Simulation summary

We ran r²SCAN+U on Mg8Ni3Mn2O13 in P-1 and found that its rigidity modulus is 115 GPa and its Young's modulus E is 283 GPa.
When LaIr2B2 in Fddd is calculated with DFT-r2SCAN, the magnetization M is 0.0 Bohr magnetons per atom.